Formula	Symmetry	Theory	Result
C14H12Co3N2O12	P-1	HSE06	theoretical min. direct gap 3.56 eV
Cr-Ir-Zn compound Cr2Ir3Zn	P4/mmm	r2SCAN	magnitude of the Zn quadrupole coupling constant 3.46 MHz; Zn NQR frequency ν_NQR (highest line) 1.04 MHz